Simulation summary

* AcH2 in Fm-3m, No. 225, -2.25% uniaxial strain along [111]: SevenNet-l3i5 (machine-learned potential) frequency of the lowest Γ-point optical mode (negative values denote imaginary frequencies) 714.2 cm-1